## monoclinic HfO2 in P21/c, interstitial N next to interstitial N, charge -1, spin 1/2, about Ci symmetry, nucleus: O with 3 Hf at 2.03 to 2.22 Å and 1 N at 2.18 Å, 2.18 Å from the atom with the most spin, mean of 2 alike
HSE06 results
principal component of A(¹⁷O) with the smallest absolute value: 1.67 MHz
intermediate-magnitude principal value of the ¹⁷O hyperfine tensor: 1.77 MHz
¹⁷O HFC principal value A_ii (greatest in magnitude): 2.24 MHz
core correction A_1c to the ¹⁷O Fermi-contact hyperfine coupling: -0.88 MHz

## low quartz (SiO2), F interstitial adjacent to the H interstitial (F_i–H_i), charge +1, spin 1/2, about C1 symmetry, nucleus: O with 2 Si at 1.60 to 1.63 Å, 2.45 Å from the atom with the most spin
HSE06 results
remark: HSE06, which gave the structure, may spread the hole too far
principal component of A(¹⁷O) with the smallest absolute value: 11.2 MHz
intermediate-magnitude principal value of the ¹⁷O hyperfine tensor: 11.3 MHz
¹⁷O HFC principal value A_ii (greatest in magnitude): -24.5 MHz
core correction A_1c to the ¹⁷O Fermi-contact hyperfine coupling: 9.77 MHz

## HfSiO4 in I4_1/amd, No. 141, vacant Si site (Va_Si), charge 0, spin 1, about C1 symmetry, nucleus: O with 1 O at 1.21 Å and 2 Hf at 2.39 to 2.64 Å, 1.21 Å from the atom with the most spin
HSE06 results
remark: a lower, rearranged state exists; the state is in doubt
principal component of A(¹⁷O) with the smallest absolute value: 38.7 MHz
intermediate-magnitude principal value of the ¹⁷O hyperfine tensor: -61.7 MHz
¹⁷O HFC principal value A_ii (greatest in magnitude): -73.7 MHz
core correction A_1c to the ¹⁷O Fermi-contact hyperfine coupling: 56.8 MHz

## wurtzite ZnO in P6_3mc, No. 186, substitutional Se on the O site (Se_O), charge +1, spin 1/2, about C1 symmetry, nucleus: O with 4 Zn at 1.93 to 2.02 Å, 3.21 Å from the atom with the most spin
HSE06 results
principal component of A(¹⁷O) with the smallest absolute value: -1.05 MHz
intermediate-magnitude principal value of the ¹⁷O hyperfine tensor: -1.14 MHz
¹⁷O HFC principal value A_ii (greatest in magnitude): -44.7 MHz
core correction A_1c to the ¹⁷O Fermi-contact hyperfine coupling: 12.6 MHz

## bixbyite In2O3, substitutional Ge on the In site adjacent to the F interstitial (Ge_In–F_i), charge +1, spin 1/2, on the In site with 6 O at a mean 2.18 Å, about C1 symmetry, nucleus: O with 1 Ge at 1.89 Å and 2 In at 2.29 to 2.37 Å, with the most spin
HSE06 results
remark: a lower, rearranged state exists
principal component of A(¹⁷O) with the smallest absolute value: 72.5 MHz
intermediate-magnitude principal value of the ¹⁷O hyperfine tensor: 73.2 MHz
¹⁷O HFC principal value A_ii (greatest in magnitude): -301 MHz
core correction A_1c to the ¹⁷O Fermi-contact hyperfine coupling: 108 MHz

## monoclinic ZrO2 in P2_1/c, No. 14, substitutional C on the O site adjacent to a vacant O site (C_O–Va_O), charge +1, spin 1/2, on the O site with 4 Zr at a mean 2.21 Å and the O site with 3 Zr at a mean 2.09 Å, about C1 symmetry, nucleus: O with 3 Zr at 2.06 to 2.14 Å, 4.44 Å from the atom with the most spin
HSE06 results
remark: this charge is never the stable one
principal component of A(¹⁷O) with the smallest absolute value: -7.45 MHz
intermediate-magnitude principal value of the ¹⁷O hyperfine tensor: -7.50 MHz
¹⁷O HFC principal value A_ii (greatest in magnitude): -15.7 MHz
core correction A_1c to the ¹⁷O Fermi-contact hyperfine coupling: 2.12 MHz

## InGaZnO4 in P2/m, No. 10, Zn on the Ga site (Zn_Ga), Ga and Zn ordered in rows, charge 0, spin 1/2, about Cs symmetry, nucleus: O with 3 Zn at 1.98 to 1.99 Å and 1 Ga at 2.00 Å, 2.62 Å from the atom with the most spin
HSE06 results
principal component of A(¹⁷O) with the smallest absolute value: 3.77 MHz
intermediate-magnitude principal value of the ¹⁷O hyperfine tensor: 3.82 MHz
¹⁷O HFC principal value A_ii (greatest in magnitude): -40.1 MHz
core correction A_1c to the ¹⁷O Fermi-contact hyperfine coupling: 12.4 MHz

## β-Ga2O3, substitutional Fe on the Ga site adjacent to the H interstitial (Fe_Ga–H_i), charge +1, spin 5/2, on the Ga site with 6 O at a mean 2.00 Å, about Cs symmetry, nucleus: O with 3 Ga at 1.86 to 2.08 Å and 1 Fe at 2.13 Å, 2.13 Å from the atom with the most spin, mean of 2 alike
HSE06 results
principal component of A(¹⁷O) with the smallest absolute value: -6.79 MHz
intermediate-magnitude principal value of the ¹⁷O hyperfine tensor: -6.93 MHz
¹⁷O HFC principal value A_ii (greatest in magnitude): -14.5 MHz
core correction A_1c to the ¹⁷O Fermi-contact hyperfine coupling: 1.78 MHz

## α-Al2O3 in R-3c, No. 167, substitutional Mg on the Al site adjacent to the H interstitial (Mg_Al–H_i), charge +2, spin 1, about C1 symmetry, nucleus: O with 3 Al at 1.88 to 2.00 Å, 2.72 Å from the atom with the most spin
HSE06 results
principal component of A(¹⁷O) with the smallest absolute value: 33.5 MHz
intermediate-magnitude principal value of the ¹⁷O hyperfine tensor: 34.2 MHz
¹⁷O HFC principal value A_ii (greatest in magnitude): -146 MHz
core correction A_1c to the ¹⁷O Fermi-contact hyperfine coupling: 50.5 MHz

## rutile TiO2, substitutional Al on the Ti site adjacent to a vacant O site (Al_Ti–Va_O), charge 0, spin 1/2, about C1 symmetry, nucleus: O with 2 Ti at 1.81 to 2.08 Å and 1 Al at 1.86 Å, 2.08 Å from the atom with the most spin
HSE06 results
principal component of A(¹⁷O) with the smallest absolute value: 1.40 MHz
intermediate-magnitude principal value of the ¹⁷O hyperfine tensor: 4.51 MHz
¹⁷O HFC principal value A_ii (greatest in magnitude): 5.12 MHz
core correction A_1c to the ¹⁷O Fermi-contact hyperfine coupling: -0.54 MHz

## MgO in Fm-3m, No. 225, H interstitial adjacent to the H interstitial (H_i–H_i), charge +1, spin 1/2, about D2h symmetry, nucleus: O with 6 Mg at 2.07 to 2.16 Å, 3.07 Å from the atom with the most spin, mean of 4 alike
HSE06 results
remark: this charge is never the stable one
principal component of A(¹⁷O) with the smallest absolute value: -10.4 MHz
intermediate-magnitude principal value of the ¹⁷O hyperfine tensor: -10.4 MHz
¹⁷O HFC principal value A_ii (greatest in magnitude): -17.7 MHz
core correction A_1c to the ¹⁷O Fermi-contact hyperfine coupling: 1.56 MHz

## Si2N2O in Cmc2_1, No. 36, vacant O site (Va_O), charge +1, spin 1/2, about Cs symmetry, nucleus: O with 2 Si at 1.62 to 1.63 Å, 4.13 Å from the atom with the most spin, mean of 2 alike
HSE06 results
remark: this charge is never the stable one
principal component of A(¹⁷O) with the smallest absolute value: -0.92 MHz
intermediate-magnitude principal value of the ¹⁷O hyperfine tensor: -0.98 MHz
¹⁷O HFC principal value A_ii (greatest in magnitude): -2.56 MHz
core correction A_1c to the ¹⁷O Fermi-contact hyperfine coupling: 0.39 MHz